Computed values

Crystal, Space group, System, Functional, Conduction band minimum below the vacuum level [eV]
HfSiO4, I41/amd, "(110) surface, 7.0 Å film", DFT (PBE), 3.53
argutite (germanium(IV) oxide), -, "(100) surface, 4.4 Å film", RPBE, 5.64